Calculated properties

Calculations on a (110) slab of 3C-aluminum nitride (t_film = 15.5 Å) with r2SCAN+D3(BJ) yield a theoretical band gap of 3.30 eV. In experiments on bulk AlN (zinc blende, F-43m), the band gap is 5.34 eV (indirect). With HSE06@PBE, we obtain for an atomically thin sheet of Bi2In2As3Br3 in Cm, no. 8 (number of layers: 1) a theoretical band gap of 0.83 eV.